| Compound | Symmetry | Functional | Unscreened free-carrier plasma energy ħω_p [eV] | Minimum unscreened ħω_p over polarizations [eV] | Energy of the lowest plasmon mode [eV] | Plasmonic figure of merit −ε′/ε″ at 633 nm | Solar absorptance of an opaque sample [%] | Fraction of daylight transmitted by a 10-nm-thick film [%] |
|---|---|---|---|---|---|---|---|---|
| La8RuRh2 | C2/m | r²SCAN | 2.10 | 1.89 | 10.18 | 0.28 | 40 | 28 |